Calculated properties

1. rhombohedral Sr3As2O4Te2 in R-3m, rhombohedral: HSE06+D3(BJ) (remark: doubtful: it includes the strain energy of another functional's geometry) formation energy from the elements -1.6 eV atom⁻¹